First-principles data

| formula | space group | method | result |
|---|---|---|---|
| TiGeO4 | P2_1/c | PBEsol | average distance from Ti to its 6 nearest neighbors 1.954 Å |
| TiV2W3N6 | Imm2 | r²SCAN | average distance from Ti to its 6 nearest neighbors 2.149 Å |
| Hf2Zr2TiWN6 | C2 | PBE | average distance from Ti to its 6 nearest neighbors 2.215 Å; average distance from W to its 6 nearest neighbors 2.258 Å |
| TiCrTa2O8 | Imm2 | r²SCAN | average distance from Ti to its 6 nearest neighbors 2.030 Å |
| Hf4TiSnSiGeO16 | Pmmm | PBE | average distance from Ti to its 6 nearest neighbors 2.034 Å |